First-principles data

Calculations on a C atom (bonded to 2 H, N and C) of intact adsorbed HNEtMe on clean Si(100)-p(2×2) surface with asymmetric dimers (at a coverage of 0.85/nm²) with HSE06 ΔSCF on r²SCAN+rVV10 geometries (remark: not checked against measurements) yield a core-level C 1s binding-energy shift (relative to C bonded to 2 H, N and C in gaseous HNEtMe) of 0.17 eV.
Calculations on H_i in amorphous InGaZnO4 (number of atoms: 168, sample index: 6) with HSE (remark: a learned potential made the glass; the activation energy is too high, to judge by measurements) yield a long-range migration barrier from the deepest site (charge +1) of 1.39 eV.